DFT results

Calculations on Ba4Ge3O10 in I4/mmm with MACE-MPA-0 (machine-learned potential) yield an average volume per atom of 13.7 Å³/atom. Calculations on ordered AgZnAl0.5Ga0.5Te3 in P1, no. 1 (at 3 GPa) with PET-MAD-S 1.6 (machine-learned potential) (remark: without LO-TO splitting) yield a maximum zone-center phonon frequency (no LO-TO splitting) of 338 cm^-1. Calculations on zinc silicon nitride in R-3m, no. 166 (uniaxial [0001] strain of +0.8%) with mBJ yield a computed minimum direct band gap of 4.067 eV. With GGA-PBEsol, we obtain for MnGaGe in P4/nmm, no. 129 (uniaxial [100] strain of -2.4%, laterally clamped) (remark: without LO-TO splitting) a maximum zone-center phonon frequency (no LO-TO splitting) of 287 cm^-1. With GGA-PBEsol, we obtain for ZnSiBi2 in I-42d, no. 122 (remark: metallic, and in good metals electrons carry most of the heat; the lattice part leaves out scattering by electrons, so may be too high) a lowest Γ-point phonon frequency excluding acoustic modes (imaginary reported as negative) of 29.44 cm^-1, an orientation-averaged phonon thermal conductivity at room temperature of 6.260 W/m-K, a κ_L (⊥ c, 300 K) of 6.277 W/m-K, a lattice thermal conductivity parallel to c (300 K) of 6.227 W/m-K and a direction-averaged lattice contribution to the thermal conductivity at room temperature with every element isotopically pure of 6.329 W/m-K. Calculations on Au2CrO2 in P-3m1, no. 164 ((0001) in-plane biaxial strain of -0.5%) with WC (remark: doubtful) yield a DOS within ~0.2 eV of E_F of 0.486 states/eV per atom. With optPBE-vdW, we obtain for Sr2Au2Zn3Si3 in C2, no. 5 an average volume per atom of 20.8 Å³/atom. With HSE, we obtain for PtAg in P-6m2 an average volume per atom of 16.1 Å³/atom.